DFT results

We ran HSE06 on r2SCAN+rVV10 geometries on iron-doped tetragonal ZrO2 (space group P42/nmc) with Fe on 6.25% of its cation sites and compensating vacancies on 1.56% of its O sites (unstressed, disorder represented by a single Zr30Fe2O63 quasirandom cell) (remark: the same calculation in r2SCAN+rVV10 missed its lab check) and found that its relative energy with respect to the ferroelectric Pca2_1 phase is 11.0 meV per formula unit. We ran LDA on the P21/c monoclinic phase of HfO2 with Si dopants occupying 6.25% of cation sites (unstressed, disorder represented by a single Hf30Si2O64 quasirandom cell) (remark: not checked against measurements) and found that its relative energy with respect to the ferroelectric Pca2_1 phase is -43.1 meV per formula unit. We ran r²SCAN on Pbcn Hf0.5Zr0.5O2 with Sn on 6.25% of cation sites and uncompensated O vacancies on 3.12% of O sites (unstressed, disorder represented by a single Hf15Zr15Sn2O62 quasirandom cell) (remark: not checked against measurements) and found that its relative energy with respect to the ferroelectric Pca2_1 phase is 76.9 meV per formula unit. When t-phase ZrO2 (space group P42/nmc) with 6.25 cation% La and 6.25 cation% Nb (unstressed, disorder represented by a single Zr28La2Nb2O64 quasirandom cell) is calculated with LDA (remark: the same calculation in r2SCAN+rVV10 missed its lab check), the relative energy with respect to the ferroelectric Pca2_1 phase is -11.2 meV per formula unit. We ran HSE06 on r2SCAN+rVV10 geometries on tetragonal (P42/nmc) Hf0.5Zr0.5O2 with Zn on 9.38% of the cation sites and compensating vacancies on 4.69% of the O sites (stress-free, one quasi-random Zr15Hf14Zn3O61 cell) (remark: the same calculation in r2SCAN+rVV10 missed its lab check; the tetragonal cell is distorted, and is tetragonal only on average) and found that its relative energy with respect to the ferroelectric Pca2_1 phase is -36.6 meV per formula unit. When strontium-doped ZrO2, antipolar orthorhombic phase (Pbca), 6.25% of cation sites doped, 3.12% of oxygen sites vacant as compensation (unstressed, disorder represented by a single Zr30Sr2O62 quasirandom cell) is calculated with HSE06 on r2SCAN+rVV10 geometries (remark: not checked against measurements), the relative energy with respect to the ferroelectric Pca2_1 phase is -19.1 meV per formula unit. We ran r²SCAN on the nonpolar orthorhombic Pbcn polymorph of HfO2 at an Ti cation fraction of 9.38% (unstressed, disorder represented by a single Hf29Ti3O64 quasirandom cell) (remark: not checked against measurements) and found that its relative energy with respect to the ferroelectric Pca2_1 phase is -7.1 meV per formula unit. When monoclinic (P21/c) Hf0.25Zr0.75O2 with uncompensated vacancies on 3.12% of the O sites (stress-free, one quasi-random Zr24Hf8O62 cell) is calculated with HSE06 on r2SCAN+rVV10 geometries (remark: not checked against measurements), the relative energy with respect to the ferroelectric Pca2_1 phase is -56.9 meV per formula unit. When (Gd, Nb) co-doped monoclinic HfO2 (P21/c) with 12.5% Gd and 12.5% Nb on the cation sites (unstressed, disorder represented by a single Hf24Gd4Nb4O64 quasirandom cell) is calculated with HSE06 on r2SCAN+rVV10 geometries (remark: not checked against measurements), the relative energy with respect to the ferroelectric Pca2_1 phase is -39.4 meV per formula unit. When lutetium-doped tetragonal ZrO2 (space group P42/nmc) with Lu on 18.8% of its cation sites and compensating vacancies on 4.69% of its O sites (unstressed, disorder represented by a single Zr26Lu6O61 quasirandom cell) is calculated with r²SCAN (remark: the same calculation in r2SCAN+rVV10 missed its lab check; the polar phase is strongly distorted; the tetragonal cell has distorted in this method; nearer to cubic than to tetragonal), the relative energy with respect to the ferroelectric Pca2_1 phase is -56.1 meV per formula unit. When monoclinic (P21/c) Hf0.5Zr0.5O2 with Gd on 6.25% of the cation sites, Si on 3.12% of the cation sites and compensating vacancies on 1.56% of the O sites (stress-free, one quasi-random Zr15Hf14Gd2SiO63 cell) is calculated with r2SCAN+rVV10 (remark: not checked against measurements), the relative energy with respect to the ferroelectric Pca2_1 phase is -22.2 meV per formula unit. We ran LDA on antipolar orthorhombic (Pbca) ZrO2 with Ge on 12.5% of the cation sites, with the dopants filling adjacent cation planes in turn, normal to the polar phase's a axis (σ = 0, Zr28Ge4O64 supercell) (remark: not checked against measurements) and found that its relative energy with respect to the ferroelectric Pca2_1 phase is 25.4 meV per formula unit. We ran HSE06 on r2SCAN+rVV10 geometries on m-ZrO2 (space group P21/c) with substitutional Y at 6.25% and Ge at 3.12% of cation sites plus charge-compensating vacancies at 1.56% of O sites (unstressed, disorder represented by a single Zr29Y2GeO63 quasirandom cell) (remark: not checked against measurements) and found that its relative energy with respect to the ferroelectric Pca2_1 phase is -50.4 meV per formula unit. We ran r2SCAN+rVV10 on m-ZrO2 (space group P21/c) with substitutional La at 3.12% and Gd at 3.12% of cation sites plus charge-compensating vacancies at 1.56% of O sites (unstressed, disorder represented by a single Zr30LaGdO63 quasirandom cell) (remark: not checked against measurements) and found that its relative energy with respect to the ferroelectric Pca2_1 phase is -15.4 meV per formula unit. We ran LDA on manganese-doped Hf0.5Zr0.5O2, antipolar orthorhombic phase (Pbca), 9.38% of cation sites doped, 4.69% of oxygen sites vacant as compensation (unstressed, disorder represented by a single Zr15Hf14Mn3O61 quasirandom cell) (remark: not checked against measurements) and found that its relative energy with respect to the ferroelectric Pca2_1 phase is -16.5 meV per formula unit. When antipolar orthorhombic (Pbca) HfO2 with Ba on 6.25% of the cation sites and compensating vacancies on 3.12% of the O sites (stress-free, one quasi-random Hf30Ba2O62 cell) is calculated with r2SCAN+rVV10 (remark: not checked against measurements), the relative energy with respect to the ferroelectric Pca2_1 phase is -27.3 meV per formula unit. When monoclinic (P21/c) ZrO2 with Bi on 12.5% of the cation sites and compensating vacancies on 3.12% of the O sites (stress-free, one quasi-random Zr28Bi4O62 cell) is calculated with GGA-PBEsol (remark: not checked against measurements; the monoclinic phase is strongly distorted), the relative energy with respect to the ferroelectric Pca2_1 phase is -21.0 meV per formula unit. When nickel-doped ZrO2, monoclinic P21/c polymorph, 3.12% cation-site substitution, 1.56% of O sites vacant as compensation (unstressed, disorder represented by a single Zr31NiO63 quasirandom cell) is calculated with HSE06 on r2SCAN+rVV10 geometries (remark: not checked against measurements), the relative energy with respect to the ferroelectric Pca2_1 phase is -58.2 meV per formula unit. When erbium-doped tetragonal ZrO2 (space group P42/nmc) with Er on 12.5% of its cation sites and compensating vacancies on 3.12% of its O sites (unstressed, disorder represented by a single Zr28Er4O62 quasirandom cell) is calculated with LDA (remark: the same calculation in r2SCAN+rVV10 missed its lab check; a more distorted form of the stress-free polar phase is lower), the relative energy with respect to the ferroelectric Pca2_1 phase is -71.2 meV per formula unit. When gallium-doped Hf0.5Zr0.5O2, antipolar orthorhombic phase (Pbca), 6.25% of cation sites doped, 1.56% of oxygen sites vacant as compensation (unstressed, disorder represented by a single Hf15Zr15Ga2O63 quasirandom cell) is calculated with r²SCAN (remark: not checked against measurements), the relative energy with respect to the ferroelectric Pca2_1 phase is 1.2 meV per formula unit. We ran r2SCAN+rVV10 on non-polar orthorhombic (Pbcn) HfO2 with Zr on 25% of the cation sites, with the dopants filling adjacent cation planes in turn, normal to the polar phase's b axis (σ = 0, Hf24Zr8O64 supercell) (remark: not checked against measurements) and found that its relative energy with respect to the ferroelectric Pca2_1 phase is 77.1 meV per formula unit. When antipolar orthorhombic (Pbca) ZrO2 with La on 12.5% of the cation sites and compensating vacancies on 3.12% of the O sites, with the dopants clustered on neighbouring sites (σ = 0, Zr28La4O62 supercell) is calculated with r2SCAN+rVV10 (remark: not checked against measurements; the polar phase is strongly distorted), the relative energy with respect to the ferroelectric Pca2_1 phase is -15.8 meV per formula unit. We ran r²SCAN on (La, Ta) co-doped monoclinic ZrO2 (P21/c) with 12.5% La and 12.5% Ta on the cation sites (unstressed, disorder represented by a single Zr24La4Ta4O64 quasirandom cell) (remark: not checked against measurements; the polar phase is strongly distorted) and found that its relative energy with respect to the ferroelectric Pca2_1 phase is 10.3 meV per formula unit. When t-phase HfO2 (space group P42/nmc) with 12.5 cation% Al and 12.5 cation% Ta (unstressed, disorder represented by a single Hf24Al4Ta4O64 quasirandom cell) is calculated with HSE06 on r2SCAN+rVV10 geometries (remark: the same calculation in r2SCAN+rVV10 missed its lab check; the tetragonal cell is distorted, and is tetragonal only on average), the relative energy with respect to the ferroelectric Pca2_1 phase is -1.9 meV per formula unit. When tetragonal (P42/nmc) HfO2 with Sn on 12.5% of the cation sites (stress-free, one quasi-random Hf28Sn4O64 cell) is calculated with r2SCAN+rVV10 (remark: this method missed its lab check; the tetragonal cell is distorted, and is tetragonal only on average), the relative energy with respect to the ferroelectric Pca2_1 phase is 62.6 meV per formula unit. We ran r2SCAN+rVV10 on dysprosium-doped ZrO2, antipolar orthorhombic phase (Pbca), 12.5% of cation sites doped, 3.12% of oxygen sites vacant as compensation (unstressed, disorder represented by a single Zr28Dy4O62 quasirandom cell) (remark: not checked against measurements; a more distorted form of the stress-free polar phase is lower) and found that its relative energy with respect to the ferroelectric Pca2_1 phase is -17.7 meV per formula unit. When magnesium-doped tetragonal Hf0.5Zr0.5O2 (space group P42/nmc) with Mg on 6.25% of its cation sites and compensating vacancies on 3.12% of its O sites (unstressed, disorder represented by a single Hf15Zr15Mg2O62 quasirandom cell) is calculated with r²SCAN (remark: the same calculation in r2SCAN+rVV10 missed its lab check), the relative energy with respect to the ferroelectric Pca2_1 phase is 7.4 meV per formula unit. When carbon-doped Hf0.5Zr0.5O2, antipolar orthorhombic phase (Pbca), dopant concentration 6.25% of cation sites (unstressed, disorder represented by a single Hf15Zr15C2O64 quasirandom cell) is calculated with r2SCAN+rVV10 (remark: not checked against measurements), the relative energy with respect to the ferroelectric Pca2_1 phase is -8.9 meV per formula unit. We ran HSE06 on r2SCAN+rVV10 geometries on (Y, Nb) co-doped monoclinic ZrO2 (P21/c) with 6.25% Y and 6.25% Nb on the cation sites (unstressed, disorder represented by a single Zr28Y2Nb2O64 quasirandom cell) (remark: not checked against measurements) and found that its relative energy with respect to the ferroelectric Pca2_1 phase is -54.0 meV per formula unit. We ran GGA-PBEsol on antipolar orthorhombic (Pbca) HfO2 with Lu on 3.12% of the cation sites and Ta on 3.12% of the cation sites (stress-free, one quasi-random Hf30LuTaO64 cell) (remark: not checked against measurements) and found that its relative energy with respect to the ferroelectric Pca2_1 phase is -16.9 meV per formula unit. When tetragonal P42/nmc HfO2 with V substituting 6.25% of the cation sites and N substituting 3.12% of the anion sites (unstressed, disorder represented by a single Hf30V2O62N2 quasirandom cell) is calculated with r2SCAN+rVV10 (remark: this method missed its lab check), the relative energy with respect to the ferroelectric Pca2_1 phase is 37.6 meV per formula unit. We ran HSE06 on r2SCAN+rVV10 geometries on (In, Ta) co-doped monoclinic ZrO2 (P21/c) with 12.5% In and 12.5% Ta on the cation sites (unstressed, disorder represented by a single Zr24In4Ta4O64 quasirandom cell) (remark: not checked against measurements) and found that its relative energy with respect to the ferroelectric Pca2_1 phase is -49.6 meV per formula unit.